DFT results

When LaMg2Pd(010) surface (Cmcm) (thickness t = 10.4 Å) is calculated with PET-MAD-S 1.6 (machine-learned potential), the surface formation energy is 1.01 J/m^2.